Compound  Space group  System  Functional  Minimum of the magnetic-ion character at the VBM and at the CBM (DMFT, 0 if gapless or if the gap is set by a wide band) [%]
RbCrF6  R-3  double counting: following, kelvin: 600  r2SCAN+DMFT at 600 K  73
Fe2Al2Se5  P-3m1  double counting: following, kelvin: 600  PBEsol+DMFT at 600 K  5
Fe3Zn5  Cmmm  double counting: fixed, kelvin: 600  r2SCAN+DMFT at 600 K with a fixed double counting  0.00
MnCuAl2  P4/mmm  double counting: fixed, kelvin: 600  r2SCAN+DMFT at 600 K with a fixed double counting  0.00
Fe5Si2B  I4/mcm  double counting: fixed, kelvin: 600  r2SCAN+DMFT at 600 K with a fixed double counting  0.00
MnFeGa  P6_3/mmc  double counting: fixed, kelvin: 600  r2SCAN+DMFT at 600 K with a fixed double counting  0.00
Y6MnBi2  P-62m  j: 1.0, double counting: fixed, kelvin: 600  r2SCAN+DMFT at 600 K with J = 1 eV and a fixed double counting  0.00
Th6MnTl2  P-62m  double counting: fixed, kelvin: 600  r2SCAN+DMFT at 600 K with a fixed double counting  0.00
perovskite CaMoO3  -  double counting: following, kelvin: 600  r2SCAN+DMFT at 600 K  0.00
brezinaite (Cr3S4)  -  double counting: fixed, kelvin: 600  r2SCAN+DMFT at 600 K with a fixed double counting  0.00
Ti2Co21B6  Fm-3m  double counting: fixed, kelvin: 600  r2SCAN+DMFT at 600 K with a fixed double counting  0.00